With HSE06 on r²SCAN geometries, we obtain for an O atom (bonded to 2 In and 2 Zn; 3.41 Å from the defect) at an O vacancy (charge +2; the missing O was bonded to 1 In and 3 Zn; nearest metals Zn at 2.1 Å, Zn at 2.1 Å, In at 2.5 Å, Zn at 2.8 Å and In at 3.3 Å) in indium zinc oxide (amorphous, 1 In per 3 Zn) (remark: such values missed their lab check; a learned potential made the glass) a ¹⁷O quadrupole coupling C_Q (eQV_zz/h) of 2.78 MHz.
Calculations on an O atom (bonded to 1 Ga and 3 Zn at 1.84 to 2.30 Å) in gallium zinc oxide (amorphous, 1 Ga per 2 Zn) (quenched sample no. 3, free of defects) with r²SCAN with semicore states (remark: such values missed their lab check; a learned potential made the glass) yield a ¹⁷O quadrupole coupling C_Q (eQV_zz/h) of 3.27 MHz.
With r²SCAN with semicore states, we obtain for an O atom (bonded to 2 In and 1 Ga at 2.09 Å) in amorphous In-Ga-Zn oxide (In:Ga:Zn = 2:3:1) (defect-free, quenched sample 4) (remark: such values missed their lab check; a learned potential made the glass) a ¹⁷O quadrupole coupling C_Q (eQV_zz/h) of 4.26 MHz.
With r2SCAN, we obtain for an O atom (bonded to 4 In; 3.52 Å from the defect) at interstitial H (charge +1; as a hydroxyl; nearest metals Ga at 2.4 Å, In at 2.6 Å, In at 2.8 Å, In at 2.9 Å and Zn at 3.2 Å) in amorphous indium gallium zinc oxide with an atomic ratio of In:Ga:Zn = 10:1:1 (remark: such values missed their lab check; a learned potential made the glass; includes a lasting rearrangement of the glass) a ¹⁷O quadrupole coupling C_Q (eQV_zz/h) of 3.47 MHz and an asymmetry ηQ of the quadrupole coupling tensor of 0.19.
Calculations on an O atom (bonded to 2 Ga and 1 Zn; 2.67 Å from the defect) (the higher in coupling of 2 such) at an O vacancy (charge 0; the missing O was bonded to 3 Ga; nearest metals Ga at 1.6 Å, Ga at 1.7 Å, Ga at 2.4 Å, Zn at 3.0 Å and Zn at 3.4 Å) in amorphous Ga-Zn oxide (Ga:Zn = 1:1) with LAK on r²SCAN geometries (remark: such values missed their lab check; a learned potential made the glass) yield a ¹⁷O quadrupole coupling C_Q (eQV_zz/h) of 6.42 MHz.
Calculations on an O atom (bonded to 2 Ga; to 3 Ga without the defect; 1.68 Å from the defect) at an O vacancy with two H 4.2 and 7.2 Å away (charge +2; as one H on metal and a hydroxyl; the missing O was bonded to 3 Ga; the metals nearest to the vacant site are Ga at 1.9 Å, Ga at 2.2 Å, Ga at 2.3 Å, Ga at 3.0 Å and Ga at 3.0 Å) in indium gallium oxide (amorphous, 1 In per 5 Ga) with HSE06 on r²SCAN geometries (remark: such values missed their lab check; a learned potential made the glass) yield a ¹⁷O quadrupole coupling C_Q (eQV_zz/h) of 6.12 MHz.
With LAK on r²SCAN geometries, we obtain for an O atom (bonded to 2 In and 1 Ga; 3.23 Å from the defect) at interstitial H (charge -1; as H on metal; nearest metals In at 1.8 Å, Ga at 1.9 Å, Zn at 2.5 Å, Zn at 3.2 Å and In at 3.3 Å) in amorphous In-Ga-Zn oxide (In:Ga:Zn = 2:1:3) (remark: such values missed their lab check; a learned potential made the glass; usually not the lowest form at this charge; includes a lasting rearrangement of the glass) a ¹⁷O quadrupole coupling C_Q (eQV_zz/h) of 3.06 MHz.
With LAK on r²SCAN geometries, we obtain for an O atom (bonded to 3 In at 2.13 to 2.22 Å) in amorphous In-Ga oxide (In:Ga = 3:1) (defect-free, quenched sample 8) (remark: such values missed their lab check; a learned potential made the glass) a ¹⁷O quadrupole coupling C_Q (eQV_zz/h) of 2.74 MHz.
With r²SCAN with semicore states, we obtain for an O atom (bonded to 3 Ga at 1.84 to 1.97 Å) in Ga2O3 in the amorphous state (quenched sample no. 6, free of defects) (remark: such values missed their lab check; a learned potential made the glass) a ¹⁷O quadrupole coupling C_Q (eQV_zz/h) of 7.17 MHz.
With HSE06 on r²SCAN geometries, we obtain for an O atom (bonded to 3 Ga; 3.39 Å from the defect) at interstitial H (charge +1; as a hydroxyl; nearest metals Ga at 2.6 Å, Ga at 2.6 Å, Ga at 2.7 Å, Ga at 3.1 Å and In at 3.3 Å) in indium gallium oxide (amorphous, 1 In per 2 Ga) (remark: such values missed their lab check; a learned potential made the glass; includes a lasting rearrangement of the glass) a ¹⁷O quadrupole coupling C_Q (eQV_zz/h) of 5.77 MHz.
With r²SCAN with semicore states, we obtain for an O atom (bonded to 3 In and 1 Ga at 1.91 to 2.45 Å) in amorphous indium gallium zinc oxide with an atomic ratio of In:Ga:Zn = 3:2:1 (quenched sample no. 7, free of defects) (remark: such values missed their lab check; a learned potential made the glass; the sign means little, as η is near 1) a ¹⁷O quadrupole coupling C_Q (eQV_zz/h) of -4.01 MHz.
Calculations on an O atom (bonded to 3 Ga; 2.69 Å from the defect) at interstitial H (charge +1; as a hydroxyl; nearest metals Ga at 2.4 Å, In at 2.7 Å, Ga at 3.0 Å, Zn at 3.1 Å and Ga at 3.4 Å) in amorphous indium gallium zinc oxide with an atomic ratio of In:Ga:Zn = 1:4:1 with HSE06 on r²SCAN geometries (remark: such values missed their lab check; a learned potential made the glass; the sign means little, as η is near 1) yield a ¹⁷O quadrupole coupling C_Q (eQV_zz/h) of 6.07 MHz.
Calculations on an O atom (bonded to 4 In at 2.18 to 2.38 Å) in amorphous In-Zn oxide (In:Zn = 5:1) (defect-free, quenched sample 6) with LAK on r²SCAN geometries (remark: such values missed their lab check; a learned potential made the glass) yield a ¹⁷O quadrupole coupling C_Q (eQV_zz/h) of -1.78 MHz.
With r2SCAN, we obtain for an O atom (bonded to 2 In and 1 Ga; 3.10 Å from the defect) at an O vacancy (charge 0; the missing O was bonded to 3 In and 1 Ga; nearest metals Ga at 1.5 Å, In at 2.0 Å, In at 2.4 Å, In at 2.5 Å and Ga at 3.5 Å) in indium gallium oxide (amorphous, 1 In per 1 Ga) (remark: such values missed their lab check; a learned potential made the glass) a ¹⁷O quadrupole coupling C_Q (eQV_zz/h) of 4.57 MHz and an asymmetry ηQ of the quadrupole coupling tensor of 0.28.
Calculations on an O atom (bonded to 4 Zn; to 3 Zn without the defect; 2.78 Å from the defect) at an O vacancy holding one H (charge -1; as H on metal; the missing O was bonded to 1 Ga and 3 Zn; nearest metals Zn at 1.7 Å, Ga at 1.8 Å, Zn at 2.1 Å, Zn at 2.1 Å and Ga at 3.4 Å) in amorphous In-Ga-Zn oxide (In:Ga:Zn = 1:3:6) with r2SCAN (remark: such values missed their lab check; a learned potential made the glass; it may ionize in a larger cell; metals trap two of the electrons, and in HSE06 such forms are almost never as stable as charge +1) yield a ¹⁷O quadrupole coupling C_Q (eQV_zz/h) of 2.03 MHz and an asymmetry ηQ of the quadrupole coupling tensor of 0.79.
With r2SCAN, we obtain for an O atom (of a hydroxyl; neighbours Zn at 2.04 Å (which has 4 O), Zn at 2.05 Å (4 O), In at 2.14 Å (5 O); H at 0.979 Å; 0.98 Å from the defect) at interstitial H (charge +1; as a hydroxyl; nearest metals In at 2.5 Å, Zn at 2.5 Å, Zn at 2.6 Å, Zn at 2.8 Å and Zn at 2.8 Å) in indium zinc oxide (amorphous, 1 In per 5 Zn) (remark: such values missed their lab check; a learned potential made the glass; includes a lasting rearrangement of the glass) a ¹⁷O quadrupole coupling C_Q (eQV_zz/h) of -5.23 MHz and an asymmetry ηQ of the quadrupole coupling tensor of 0.62.